Calculated properties

compound & theory & result \\
\hline
Ga hopping along Si⁰-Si²⁺-O at a Si(001)/SiO2 interface, model B (entry 34: Si-Si 2.34 Å, Si-O-Si 145°) & HSE06 (VASP, on relaxed structures, arrangements: 3) & formation energy referenced to the atom in crystalline Si 2.35 eV \\
In substituting for Si in atomic layer 1 of the interface between amorphous Ti0.50Si0.50 and Si (site 3, coordinated by 4 Ti and 3 Si, sample 3) & HSE06 with spin–orbit coupling & bulk-to-site segregation energy -1.39 eV; ΔΦBn 0.139 eV \\
O/Sc(0001) at +0.7% strain & the mean of r2SCAN and BEEF-vdW & E_ads(O) at 1/4 ML -6.53 eV; incremental adsorption energy of O from 1/4 to 1/2 ML coverage -6.48 eV; E_ads(O) from 1/2 to 1 ML -6.43 eV; ΔΦ at 1/4 ML 0.05 eV; frequency of the oxygen vibration normal to the surface at 1/4 ML coverage 282 cm⁻¹; energy of surface–subsurface layer interchange in the presence of chemisorbed O 0.00 eV atom⁻¹ \\
P for Si in plane 4 (site 1, with 4 Si as neighbours) at a contact of amorphous Ni0.50(Si,Ge)0.50 on Si0.5Ge0.5, sample 3 & r2SCAN (our DFT code, unrelaxed, k points: 2) & bulk-to-site segregation energy -0.48 eV; ΔΦBn -0.550 eV \\
a-Ti0.62(Si,Ge)0.38/Si0.5Ge0.5 contact sample #2 with Si-site Se (plane 2, site #3, neighbors 1 × Ti, 2 × Ge, 2 × Si) & r²SCAN & ΔV (doped − undoped) 11.0 Å^3; residual energy after dopant removal 0.00083 eV; magnitude of the residual volume change ΔV_res after dopant removal 0.49 Å^3 \\
As substituting for Si in atomic layer 1 of the interface between amorphous Y0.33Si0.67 and Si (site 3, coordinated by 1 Y and 4 Si, sample 3) & r²SCAN & ΔV (doped − undoped) 4.69 Å^3; residual energy after dopant removal 0.0025 eV; magnitude of the residual volume change ΔV_res after dopant removal 0.96 Å^3 \\
oxygen on a +3% strained iron (110) surface with a layer of technetium just beneath the top atomic layer & r2SCAN (VASP) & E_ads(O) at 1/4 ML -3.73 eV; frequency of the oxygen vibration normal to the surface at 1/4 ML coverage 482 cm⁻¹ \\
B hopping along Si⁰-Si²⁺-O at a Si(001)/SiO2 interface, model A (entry 34: Si-Si 2.38 Å, Si-O-Si 142°) & HSE06 (CP2K, on relaxed structures, arrangements: 3, mesh: 1, relaxer: hse06) & energy change ΔE of the diffusion jump -0.160 eV \\